Calculated properties

Formula	Symmetry	System	Theory	Remark	Result	experiment
MoSi2	I4/mmm	(102) surface plane, outer planes as cut: Mo/Si/Si/Mo at depths of 0.0/0.4/0.8/1.2 Å, axes: 3.2 × 3.2 × 7.9 Å	r2SCAN+rVV10//rev-vdW-DF2	not checked against measurements	work function 4.09 eV	MoSi2 (I4/mmm): work function = 4.73 eV
oxygen vacancy with incorporated nitrogen near the interface between amorphous Al2O3 and the amorphous In3GaZn2O8 beneath it	-	2.6 Å from interface 1 on the amorphous In3GaZn2O8 side	TASK	one site in one model; the glass itself may hold the carrier; includes a wider rearrangement of the stack; the same calculation in HSE06 missed its lab check	transition level above valence band of amorphous In3GaZn2O8 (+3/+2) 0.54 eV; transition level above valence band of amorphous In3GaZn2O8 (+2/0) 0.51 eV; transition level above valence band of amorphous In3GaZn2O8 (+2/-1) 0.66 eV	-
Si-N bond scission by aqueous H2SO4 in Si(NH2)3-NH2 (a model cluster for Si3N4)	-	microsolvated by 3 additional H2O, c(preassociated etchant) = 1 mol/L, associative path	ωB97M-V/SMD//B3LYP-D4	this method missed its lab check; ωB97M-V's Si-N barriers are far below those from measured etch rates	gas-phase electronic part of the Gibbs energy barrier at 25 °C 42.3 kJ/mol; continuum solvation part of the Gibbs energy barrier at 25 °C 22.0 kJ/mol; zero-point part of the Gibbs energy barrier at 25 °C -14.9 kJ/mol; thermal enthalpy part of the Gibbs energy barrier at 25 °C 3.4 kJ/mol; entropic (-TΔS) part of the Gibbs energy barrier at 25 °C -9.3 kJ/mol	-
R3m InGaZnO4 with 6.25% of the O atoms replaced by F (3.1×10²¹ cm⁻³)	-	crystal with Ga and Zn in separate layers, periodic array of neutral dopants, site beside 1 Ga and 3 Zn, at the undoped r2SCAN lattice, site symmetry 3m, no spin-orbit coupling	TASK on r2SCAN geometries	not checked against measurements; another form is close in energy, and other methods may prefer it	shift of the valence band edge on doping (aligned at the host's cores) -0.298 eV; spectral weight kept by the valence band edge 72 %; share of the valence band edge on F 0.8 %; shift of the conduction band edge on doping (aligned at the host's cores) -0.263 eV; spectral weight kept by the conduction band edge 98 %; share of the conduction band edge on F 0.9 %	-